PET-OMat-S (machine-learned potential) gives Zr₄CN (space group I4₁md, No. 109) a lowest optical phonon at the zone centre (negative if imaginary) of 56.46 cm⁻¹.
PBEsol predicts that Na₅HCl₄ (space group R3̄m, No. 166) has a lowest optical phonon at the zone centre (negative if imaginary) of 51.90 cm⁻¹, a mean electronic relative permittivity of 2.676, a long-wavelength refractive index (mean over directions) of 1.636 and a birefringence (extraordinary less ordinary index) of -0.016.